First-principles data

When Hf$_5$TaW$_2$C$_8$ (space group P2/m) is calculated with DFT (r2SCAN), the Ta–neighbour distance averaged over the 6 closest atoms is 2.249 Å and the Hf–neighbour distance averaged over the 6 closest atoms is 2.296 Å.

We ran DFT (r2SCAN) on MoTaAs$_3$ (space group C2/m) and found that its Ta–neighbour distance averaged over the 6 closest atoms is 2.602 Å.

We ran DFT (PBEsol) on HfTaCrN$_3$ (space group C2/m) and found that its Ta–neighbour distance averaged over the 6 closest atoms is 2.176 Å.

When LuScTaNbO$_8$ (space group P2) is calculated with DFT (r2SCAN), the Ta–neighbour distance averaged over the 6 closest atoms is 2.007 Å and the Nb–neighbour distance averaged over the 6 closest atoms is 2.015 Å.

We ran hybrid DFT (HSE06) on Ta2SnO6 (space group C2/m) and found that its Ta–neighbour distance averaged over the 6 closest atoms is 2.014 Å.

We ran r2SCAN+rVV10 on TaNbSnTe$_6$ (space group Cm) and found that its Ta–neighbour distance averaged over the 6 closest atoms is 2.805 Å and its Nb–neighbour distance averaged over the 6 closest atoms is 2.817 Å.

When Ta$_2$MoWSe$_8$ (space group Pm) is calculated with r2SCAN+D3(BJ), the Ta–neighbour distance averaged over the 6 closest atoms is 2.576 Å.

When TaNbMo$_2$S$_7$Se (space group Cm) is calculated with r2SCAN+D3(BJ), the Ta–neighbour distance averaged over the 6 closest atoms is 2.466 Å and the Nb–neighbour distance averaged over the 6 closest atoms is 2.453 Å.

We ran r2SCAN+D3(BJ) on Ta2Sn3S7Se3 (space group Cm) and found that its Ta–neighbour distance averaged over the 6 closest atoms is 2.512 Å.